Q: What does B2GP-PLYP-D3(BJ)//ωB97X-D3(BJ) give for the gas-phase dissociative ionization e⁻ + B(allyl)Me2 → BMe2 + allyl⁺ + 2 e⁻ (remark: not checked against measurements)?
A: The thermodynamic threshold (T = 0 K) is 11.65 eV.

Q: What does r2SCAN+rVV10 give for the ligand transfer F* + HI → I* + HF, which hands I to a top In atom (originally bonded to 3 O and 3 F) on fluorinated In<sub>2</sub>O<sub>3</sub>(111) surface of the bixbyite phase at a F coverage of 3.4 nm⁻² (1.78 nm² supercell)?
A: The I-In distance of the newly formed bond in the product is 2.95 Å.

Task: estimate the spin-polarized r2SCAN+rVV10 on geometries relaxed without spin result for a short-circuited SrRuO<sub>3</sub>/PbTiO<sub>3</sub>/SrRuO<sub>3</sub> (001) capacitor with a tetragonal P4mm film and RuO<sub>2</sub>-terminated electrodes (17 cation planes thick, ending in PbO, cubic perovskite SrRuO3 strained to fit the film, abrupt single-domain model, with Ba in place of all the outermost cations at its top interface, at the top electrode) (remark: the same calculation in r2SCAN+rVV10 missed its lab check; carriers spilled into the film in r2SCAN+rVV10, so barriers and fields reflect a pinned band edge, not the interface; sensitive to spin; a band edge is near the Fermi level in r2SCAN+rVV10, so carriers may spill into the film; includes any change in the interface's bonding).
Answer: electron barrier change ΔΦ<sub>n</sub> upon polarization switching (away from the electrode minus toward it) 1.69 eV

Q: What does HSE06 on r2SCAN+rVV10 geometries give for vacancy-compensated Mg-doped Hf<sub>0.5</sub>Zr<sub>0.5</sub>O<sub>2</sub> (monoclinic, P21/c) with 3.12% Mg on cation sites and 1.56% vacancies on O sites (Zr<sub>16</sub>Hf<sub>15</sub>MgO<sub>63</sub> SQS supercell, one configuration, matched to the polar phase's (111) plane at -2% biaxial strain, own lowest-energy orientation) (remark: not checked against measurements; the monoclinic phase is strongly distorted)?
A: The HOMO energy relative to the polar Pca2_1 film, anion-aligned is -0.02 eV and the conduction band minimum relative to that of the polar Pca21 film (aligned at the anions) is 0.21 eV.

Q: What does ωB97M-V//ωB97X-D3(BJ) give for the reaction B(OH)(g) → B(g) + OH(g) (remark: not checked against measurements)?
A: The BDE at 0 K is 6.85 eV.

Q: What does binary-encounter-Bethe (BEB) theory on Hartree-Fock orbitals with an ωB97M-V threshold give for gaseous ZnH(tBu) (name: (tert-butyl)hydridozinc) (remark: not checked against measurements)?
A: The total electron-impact ionization cross section at the peak is 14.1 Å² and the incident electron energy at maximum ionization cross section is 75 eV.

Task: estimate the DLPNO-CCSD(T)/CBS//B3LYP-D4 plus ωB97M-V/SMD solvation result for the aqueous cleavage of the B-O bond of [B(OH)F2-OSiH3]⁻ (a cluster model of borosilicate glass) by acid hydrolysis with H3O⁺ (3 further explicit waters, etchant at 1 mol/L, dissociative path) (remark: this method missed its lab check).
Answer: Gibbs free energy of the reactant complex relative to the separated reactants at 25 °C 2.4 kJ/mol, Gibbs energy of the first transition state relative to the separated reactants (B-O breaks, 25 °C) 50.4 kJ/mol, Gibbs energy of the reaction intermediate referenced to the infinitely separated reactants (after bond scission, with no group in its place, 25 °C) 44.1 kJ/mol and product-complex free energy at 25 °C, referenced to the free reactants 13.0 kJ/mol

Task: estimate the LAK on r2SCAN geometries result for a Zn atom (bonded to 4 O; 2.95 Å from the defect) at interstitial H (charge -1; as a hydroxyl; nearest metals Zn at 2.3 Å, Zn at 2.4 Å, Zn at 2.8 Å, Zn at 2.8 Å and In at 2.8 Å) in non-crystalline In–Ga–Zn oxide with [In]:[Ga]:[Zn] = 5:1:6 (remark: such values missed their lab check; a learned potential made the glass; it may ionize in a larger cell; metals trap two of the electrons, and in HSE06 such forms are almost never as stable as charge +1; includes a lasting rearrangement of the glass).
Answer: ⁶⁷Zn quadrupolar coupling constant C_Q 25.6 MHz

Task: estimate the PBEsol ΔSCF on r2SCAN geometries result for an In substitutional next to a S substitutional in silicon (Si) (charge +1, atom: S with 3 Si at 2.35 to 2.36 Å and 1 In at 2.73 Å, part of the defect) (remark: such values missed their lab check, which had only other elements; one k-point can split like atoms by about 0.3 eV; less sure, as charge may have moved towards the hole).
Answer: ΔE<sub>B</sub>(S 2p) relative to S_Si (q = 0) 0.73 eV

Task: estimate the RPBE ΔSCF on r2SCAN+rVV10 geometries result for an N atom (bonded to 3 C and Ni; one of 2 alike) of gaseous bis(1-dimethylamino-2-methyl-2-propoxo)nickel (Ni(dmamp)2) (molecule in vacuo) (remark: its lab check passed, but lacked some of these elements).
Answer: nitrogen 1s ionisation energy referred to the vacuum level and calibrated against one measured line 405.36 eV and XPS chemical shift of N 1s vs. N bonded to 3 H in NH<sub>3</sub>(g) -0.16 eV

Q: What does r²SCAN give for a Ga atom (bonded to 5 O; 3.24 Å from the defect) at interstitial H (charge -1; as H on metal; nearest metals Ga at 1.6 Å, Ga at 1.7 Å, Ga at 2.5 Å, Ga at 2.6 Å and Ga at 3.2 Å) in amorphous Ga2O3 (remark: not checked against measurements; a learned potential made the glass; usually not the lowest form at this charge; without the cell's charged background, about 0.2 eV higher per unit of positive charge; with the core hole its sign may differ)?
A: The initial-state chemical shift of the Ga 1s binding energy from its mean in the defect-free film is -0.17 eV and the ΔE<sub>B</sub>(Ga 1s, initial state) with respect to the same site in the defect-free cell is -0.09 eV.

Task: estimate the HSE06 (partly with r2SCAN force constants) + T-matrix and Boltzmann transport result for an O-for-P substitution in c-boron phosphide (q = +1, n<sub>def</sub> = 1 × 10²⁰ cm⁻³, no scattering by free carriers) (remark: the same calculation in r2SCAN missed its lab check on dopants that give free carriers).
Answer: ⟨τ<sub>ph</sub>-def⁻¹⟩ at 1.5 THz (IFC perturbation only) 0.095 ns⁻¹, ⟨τ<sub>ph</sub>-def⁻¹⟩ at 2 THz (IFC perturbation only) 0.31 ns⁻¹, ⟨τ<sub>ph</sub>-def⁻¹⟩ at 3 THz (IFC perturbation only) 1.8 ns⁻¹, ⟨τ<sub>ph</sub>-def⁻¹⟩ at 4 THz (IFC perturbation only) 6.9 ns⁻¹, ⟨τ<sub>ph</sub>-def⁻¹⟩ at 6 THz (IFC perturbation only) 91 ns⁻¹ and ⟨τ<sub>ph</sub>-def⁻¹⟩ at 8 THz (IFC perturbation only) 85 ns⁻¹